Simulation summary

epsilon-dititanium nitride in No. 136, (110) in-plane biaxial strain of -2% by r2SCAN meta-GGA -> electronic DOS in a window of about ±0.2 eV centered on the Fermi energy 0.441 states/eV per atom, E_strain 16.34 meV per atom, mean in-plane stress σ∥ (positive = tensile) -11.01 GPa
ordered MoSi0.5Ge0.5 in No. 47 by DFT (PBEsol) -> electronic DOS in a window of about ±0.2 eV centered on the Fermi energy 0.805 states/eV per atom, Fermi-surface average of vF 5.289 10⁵ m/s, arithmetic mean of the Voigt and Reuss shear moduli 66.04 GPa, VRH-averaged elastic modulus E 178.6 GPa, directionally averaged bare plasma frequency 7.523 eV, mean ρ0 × λ over crystal directions 5.710 10⁻¹⁶ Ω m²
LaSc2Ga3 in No. 123, (001) in-plane biaxial strain of +1.6% by vdW-DF-cx -> electronic DOS in a window of about ±0.2 eV centered on the Fermi energy 0.518 states/eV per atom, E_strain 3.504 meV per atom, mean in-plane stress σ∥ (positive = tensile) 1.550 GPa
MgTi2Pt2 in Immm by AM05 -> electronic DOS in a window of about ±0.2 eV centered on the Fermi energy 0.923 states/eV per atom, spin polarization near EF 37.84 %, maximum local spin moment 0.278 μ_B
Zn3SeC3 in No. 187 by HSE06 hybrid DFT -> electronic DOS in a window of about ±0.2 eV centered on the Fermi energy 0.152 states/eV per atom
1T-TiS2 in P-3m1, -1% uniaxial strain along [11-20] by GFN1-xTB (tight binding) (remark: doubtful: it relaxed to a cell whose proportions differ from the given one's by over 8%) -> electronic DOS in a window of about ±0.2 eV centered on the Fermi energy 1.631 states/eV per atom, Fermi-surface average of vF 0.488 10⁵ m/s, E_strain 0.418 meV per atom, uniaxial stress (tension positive) -0.993 GPa
MnOsAl in P4/nmm, +1% uniaxial strain along [100] by r2SCAN meta-GGA -> electronic DOS in a window of about ±0.2 eV centered on the Fermi energy 0.829 states/eV per atom, E_strain 1.061 meV per atom, uniaxial stress (tension positive) 2.657 GPa
PtCoO2 in R-3m, at 15 GPa by DFT (PBEsol) -> electronic DOS in a window of about ±0.2 eV centered on the Fermi energy 0.153 states/eV per atom, Fermi-surface average of vF 6.805 10⁵ m/s
V2CSi in Pmn21, on the lattice of Mo2CSi by HSEsol+SOC -> electronic DOS in a window of about ±0.2 eV centered on the Fermi energy 0.358 states/eV per atom
Al2Si in No. 129 by HSE06 hybrid DFT -> electronic DOS in a window of about ±0.2 eV centered on the Fermi energy 0.354 states/eV per atom
YSb (yttrium monoantimonide) in No. 194 by BLYP (remark: doubtful: it relaxed to a cell whose proportions differ from the given one's by over 8%) -> electronic DOS in a window of about ±0.2 eV centered on the Fermi energy 0.399 states/eV per atom, Fermi-surface average of vF 3.503 10⁵ m/s
TiRhCoZn in No. 216, at 20 GPa by DFT (PBEsol) -> electronic DOS in a window of about ±0.2 eV centered on the Fermi energy 0.163 states/eV per atom, Fermi-surface average of vF 4.157 10⁵ m/s
Al3Ru2 in No. 164 by DFT (PBEsol) -> electronic DOS in a window of about ±0.2 eV centered on the Fermi energy 0.367 states/eV per atom
MgLuNi2P2 in P-3m1, on the lattice of MgLaNi2P2 by optB88-vdW -> electronic DOS in a window of about ±0.2 eV centered on the Fermi energy 0.625 states/eV per atom
WFe3Si2 in P4/mmm, +1.5% uniaxial strain along [100] by HSE06 hybrid DFT -> electronic DOS in a window of about ±0.2 eV centered on the Fermi energy 0.262 states/eV per atom, E_strain 3.217 meV per atom, uniaxial stress (tension positive) 6.665 GPa
VAu3Cu2 in P4/mmm by DFT (PBEsol) (remark: not the ground state; doubtful) -> electronic DOS in a window of about ±0.2 eV centered on the Fermi energy 0.665 states/eV per atom, arithmetic mean of the Voigt and Reuss shear moduli 42.73 GPa, VRH-averaged elastic modulus E 118.8 GPa, C11 217.4 GPa, C12 148.5 GPa, C13 170.8 GPa